First-principles data

## intermetallic LaCeIr2Ga6 (space group Amm2, no. 38), biaxially strained by +2% in the (001) plane
DFT (PBEsol) results
remark: without LO-TO splitting
highest-frequency Γ mode without LO–TO splitting: 258 cm⁻¹

## intermetallic Pd2LiCd5 (space group Cmmm, no. 65)
DFT (PBEsol) results
remark: without LO-TO splitting
highest-frequency Γ mode without LO–TO splitting: 344 cm⁻¹

## purple plague (AuAl2), biaxially strained by +2.4% in the (001) plane
EAM (force field) results
remark: without LO-TO splitting
highest-frequency Γ mode without LO–TO splitting: 227 cm⁻¹

## intermetallic Mn2CoGa (space group F-43m, no. 216), biaxially strained by +2.4% in the (001) plane
hybrid DFT (HSE06) results
remark: without LO-TO splitting
highest-frequency Γ mode without LO–TO splitting: 247 cm⁻¹

## Ta3Ag (space group Pm-3n)
PET-OMAD-S (machine-learned potential) results
remark: without LO-TO splitting
highest-frequency Γ mode without LO–TO splitting: 227 cm⁻¹

## intermetallic TiTaMnNi (space group F-43m, no. 216), with the lattice vectors of TiTaMnIr
MACE-MPA-0 (machine-learned potential) results
remark: without LO-TO splitting
highest-frequency Γ mode without LO–TO splitting: 198 cm⁻¹

## Ge3Si3C2 (space group Pmm2), at 1.5 GPa
hybrid DFT (HSE06) results
remark: without LO-TO splitting
highest-frequency Γ mode without LO–TO splitting: 664 cm⁻¹

## ZnGa2SiAs4 (space group I-42m, no. 121), biaxially strained by +1% in the (100) plane
DFT (PBEsol) results
remark: without LO-TO splitting
highest-frequency Γ mode without LO–TO splitting: 373 cm⁻¹

## In4AlSb4As (space group Imm2, no. 44)
SevenNet-l3i5 (machine-learned potential) results
remark: without LO-TO splitting
highest-frequency Γ mode without LO–TO splitting: 281 cm⁻¹

## RuSeF (space group P3m1, no. 156), with the lattice vectors of RuSF
rVV10 results
remark: without LO-TO splitting
highest-frequency Γ mode without LO–TO splitting: 299 cm⁻¹

## intermetallic CrMn2Ni (space group P4/mmm, no. 123)
DFT (PBEsol) results
remark: doubtful; without LO-TO splitting
highest-frequency Γ mode without LO–TO splitting: 292 cm⁻¹

## Ti2ZnSi (space group P4/mmm)
DFT (PBEsol) results
remark: without LO-TO splitting
highest-frequency Γ mode without LO–TO splitting: 378 cm⁻¹

## cobalt silicide Co2Si (space group Fm-3m, no. 225), +2% biaxial strain parallel to (001), zero out-of-plane strain
PET-OMat-S (machine-learned potential) results
remark: without LO-TO splitting
highest-frequency Γ mode without LO–TO splitting: 391 cm⁻¹

## lanthanum ruthenium germanide LaRu2Ge2 (space group I4/mmm, no. 139)
DFT (r2SCAN) results
remark: without LO-TO splitting
highest-frequency Γ mode without LO–TO splitting: 284 cm⁻¹

## SrCrF6 (space group P312), on the lattice of SrMoF6
PBEsol+U results
remark: without LO-TO splitting
highest-frequency Γ mode without LO–TO splitting: 577 cm⁻¹

## intermetallic NiAl (space group Pmmn, no. 59)
HSE12s results
remark: without LO-TO splitting
highest-frequency Γ mode without LO–TO splitting: 352 cm⁻¹